V6IrAl (space group Pm-3) was studied in r2SCAN meta-GGA, where its ρλ product equals 14.3 10⁻¹⁶ Ω m², its best-axis resistivity scaling figure of merit ρ0 × λ equals 14.3 10⁻¹⁶ Ω m², its resistivity × electron MFP, worst axis equals 14.3 10⁻¹⁶ Ω m² and its spin polarization P of the electric current (P < 0 for minority spin) equals 0.00 %. ScHf6N8 (space group Fm-3m) was studied in r2SCAN meta-GGA, where its ρλ product equals 17.6 10⁻¹⁶ Ω m², its best-axis resistivity scaling figure of merit ρ0 × λ equals 17.6 10⁻¹⁶ Ω m², its resistivity × electron MFP, worst axis equals 17.6 10⁻¹⁶ Ω m² and its spin polarization P of the electric current (P < 0 for minority spin) equals 0.00 %.